First-principles data

α-cristobalite SiO2(101) with 4.9 Si-H per nm², reaction Si-H* + HfCp(NMe2)3 → Si-NMe2* + HfH(C5H5)(NMe2)2 (HfCp(NMe2)3 = (cyclopentadienyl)tris(dimethylamido)hafnium), 1.63 nm² cell, gas at 10 Pa; transition-state theory on ωB97M-V//r²SCAN+rVV10 (remark: r2SCAN+rVV10 missed its lab check on sticking probabilities); Arrhenius activation energy of the reaction from the adsorbed state at 250 °C: 0.61 eV; log10 of the forward rate constant from the adsorbed state (s⁻¹) at 250 °C: 4.7; log10(k_−1/s⁻¹) for the reverse step at 250 °C: 10.5; log10 of the reaction probability at 250 °C: -8.1
a-HfO$_2$ with a surface OH coverage of 6.7 per nm², reaction O-H* + HfCp(OMe)3 → O-Hf(C5H5)(OMe)2* + MeOH (HfCp(OMe)3 = (cyclopentadienyl)trimethoxohafnium) at a full inhibitor layer of acetic acid (bound by AcOH + OH* → C2H3O2* + H2O; 6.7 per nm²), less one molecule per cell,, 1.19 nm² supercell, gas pressure 10 Pa; transition-state theory on ωB97M-V//r²SCAN+rVV10 (remark: not checked against measurements; a spectator ligand has slipped on or left its metal; an unconfirmed saddle; one patch of a glass that a learned potential made; other bonds change too; with estimated vibrations); Arrhenius activation energy of the reaction from the adsorbed state at 250 °C: 0.50 eV; log10 of the forward rate constant from the adsorbed state (s⁻¹) at 250 °C: 2.2; log10(k_−1/s⁻¹) for the reverse step at 250 °C: 7.9; log10 of the reaction probability at 250 °C: -7.0
bare Cu(111) surface, reaction [C2H3O2]* + Ru(chd)(CO)3 → [C2H3O2]Ru(chd)(CO)2* + CO (Ru(chd)(CO)3 = tricarbonyl(1,3-cyclohexadiene)ruthenium) at a full inhibitor layer of acetic acid (bound by AcOH → C2H3O2* + ½ H2; 6.7 per nm²), less one molecule per cell,, 1.48 nm² supercell, gas pressure 10 Pa; transition-state theory on r²SCAN+rVV10 (remark: not checked against measurements; an unconfirmed saddle; with estimated vibrations); Arrhenius activation energy of the reaction from the adsorbed state at 250 °C: 2.03 eV; log10(ν / s⁻¹) of the reaction out of the adsorbed state at 250 °C: 12.5; log10 of the forward rate constant from the adsorbed state (s⁻¹) at 250 °C: -7.1; log10(k_−1/s⁻¹) for the reverse step at 250 °C: 9.4; log10 of the reaction probability at 250 °C: -19.7
bare Ru(0001) surface, reaction C6H5S* + H2O → PhSH + OH* at a full inhibitor layer of benzenethiol (bound by PhSH → C6H5S* + ½ H2; 1.9 per nm²), 1.57 nm² supercell, gas pressure 10 Pa; transition-state theory on rev-vdW-DF2//r²SCAN+rVV10 (remark: r2SCAN+rVV10 missed its lab check on layers' densities and losses); Arrhenius activation energy of the reaction from the adsorbed state at 250 °C: 0.95 eV; log10 of the forward rate constant from the adsorbed state (s⁻¹) at 250 °C: 1.6; log10(k_−1/s⁻¹) for the reverse step at 250 °C: 12.6; Arrhenius activation energy for desorption of the gaseous product at 250 °C: 2.82 eV; log10 k in s⁻¹ for the product desorption step at 250 °C: -7.7; log10 of the reaction probability at 250 °C: -31.0